1. a 3-atom Sb cluster on Rh(111), lowest form found, unreacted with the surface: r2SCAN+rVV10 (remark: this method missed its lab check; the program warned about an electronic state; the slab's magnetism may be an artefact) binding energy per atom against isolated adatoms (positive if bound) -0.02 eV, energy to detach one atom as an isolated adatom -0.04 eV, binding energy per atom against free atoms (positive if bound) 4.76 eV
2. 6-atom Fe cluster on a free-standing MoS2 monolayer with 1/16 of the top-layer S atoms removed, lowest-energy structure found, unreacted with the surface: HSE06+D3(BJ)//r2SCAN+rVV10 (remark: the same calculation in r2SCAN+rVV10 missed its lab check; each separated part has a vacancy of its own; the program warned about an electronic state) binding energy per atom against isolated adatoms (positive if bound) -1.03 eV
3. a 5-atom Fe cluster on Si(111), with one CH3 on each top Si atom, lowest form found, unreacted with the surface: rev-vdW-DF2 (remark: the same calculation in r2SCAN+rVV10 missed its lab check; may include a change of the surface itself; an atom lies within the surface; the lowest form lies wholly beneath the top layer; a cluster reacted with the surface in this method; the flat form isn't level) binding energy per atom against isolated adatoms (positive if bound) 0.65 eV, energy to detach one atom as an isolated adatom 1.24 eV, energy per atom relative to the bulk metal 1.05 eV, binding energy per atom against free atoms (positive if bound) 3.98 eV, energy to split into adsorbed clusters of 3 and 2 atoms 2.23 eV
4. supported Co_5 cluster on bare AlN(10-10), lowest-energy structure found, unreacted with the surface: DFT (PBEsol) (remark: the same calculation in r2SCAN+rVV10 missed its lab check) binding energy per atom against isolated adatoms (positive if bound) 0.96 eV, energy to detach one atom as an isolated adatom 1.74 eV, energy per atom relative to the bulk metal 1.54 eV, binding energy per atom against free atoms (positive if bound) 4.28 eV, energy to split into adsorbed clusters of 3 and 2 atoms 1.72 eV
5. a 5-atom Mg cluster on Ag(111), lowest form found, unreacted with the surface: RPBE (remark: the same calculation in r2SCAN+rVV10 missed its lab check) binding energy per atom against isolated adatoms (positive if bound) 0.22 eV, energy to detach one atom as an isolated adatom 0.40 eV, energy per atom relative to the bulk metal 0.22 eV, binding energy per atom against free atoms (positive if bound) 1.12 eV, energy to split into adsorbed clusters of 3 and 2 atoms 0.47 eV
6. a 5-atom In cluster on monolayer 1T-SnS2, lowest form found, unreacted with the surface: r2SCAN+rVV10 (remark: this method missed its lab check) binding energy per atom against isolated adatoms (positive if bound) -0.17 eV, energy to detach one atom as an isolated adatom -0.32 eV, binding energy per atom against free atoms (positive if bound) 2.19 eV, energy to split into adsorbed clusters of 3 and 2 atoms -0.32 eV
7. 4-atom cluster of rhenium on an α-cristobalite SiO2(101) slab terminated with 4.9 single silanols nm⁻², lowest-energy structure found, unreacted with the surface: rev-vdW-DF2 (remark: the same calculation in r2SCAN+rVV10 missed its lab check; may include a change of the surface itself; rests on an intact structure that is metastable against reacting with the surface; the flat form isn't level) binding energy per atom against isolated adatoms (positive if bound) 3.64 eV, energy to detach one atom as an isolated adatom 5.61 eV, energy per atom relative to the bulk metal 4.18 eV, binding energy per atom against free atoms (positive if bound) 3.90 eV, energy to split into adsorbed clusters of 2 and 2 atoms 5.18 eV
8. a 2-atom Au cluster on monolayer MoTe2, lowest form found, unreacted with the surface: rev-vdW-DF2 (remark: the same calculation in r2SCAN+rVV10 missed its lab check) binding energy per atom against isolated adatoms (positive if bound) 0.63 eV, energy to detach one atom as an isolated adatom 1.26 eV, energy per atom relative to the bulk metal 1.47 eV, binding energy per atom against free atoms (positive if bound) 1.90 eV
9. a 4-atom Re cluster on bare WC(0001), ending in W, lowest form found, unreacted with the surface: r2SCAN+rVV10 (remark: this method missed its lab check) binding energy per atom against isolated adatoms (positive if bound) 0.40 eV, energy to detach one atom as an isolated adatom 0.95 eV, energy per atom relative to the bulk metal 1.29 eV, binding energy per atom against free atoms (positive if bound) 6.67 eV, energy to split into adsorbed clusters of 2 and 2 atoms 1.69 eV
10. W5 cluster adsorbed on the clean (-111) surface of monoclinic ZrO2, lowest-energy structure found, unreacted with the surface: r2SCAN+rVV10 (remark: this method missed its lab check; rests on an intact structure that is metastable against reacting with the surface) binding energy per atom against isolated adatoms (positive if bound) 2.89 eV, energy to detach one atom as an isolated adatom 3.68 eV, energy per atom relative to the bulk metal 3.02 eV, binding energy per atom against free atoms (positive if bound) 5.33 eV, energy to split into adsorbed clusters of 3 and 2 atoms 4.86 eV
11. a 5-atom Co cluster on bare GaN(10-10), lowest form found, unreacted with the surface: DFT (PBEsol) (remark: the same calculation in r2SCAN+rVV10 missed its lab check; the intact adatom is only metastable; its magnetic state differs between methods) binding energy per atom against isolated adatoms (positive if bound) 1.04 eV, energy to detach one atom as an isolated adatom 1.44 eV
12. a 5-atom Ni cluster on TiN(111), with a full layer of F in the places of the next N, lowest form found, unreacted with the surface: RPBE (remark: the same calculation in r2SCAN+rVV10 missed its lab check; a larger cell may hold a lower, longer shape; rests on an intact structure that is metastable against reacting with the surface; a cluster changed between flat and heaped in this method; an idealized termination; the flat form isn't level) binding energy per atom against isolated adatoms (positive if bound) 1.25 eV, energy to detach one atom as an isolated adatom 1.71 eV, energy per atom relative to the bulk metal 2.06 eV, binding energy per atom against free atoms (positive if bound) 2.07 eV, energy to split into adsorbed clusters of 3 and 2 atoms 2.71 eV